Simulation summary

r²SCAN gives K6CaCl8 [Fm-3m, #225] an electronic band gap at the r2SCAN level without SOC of 6.06 eV.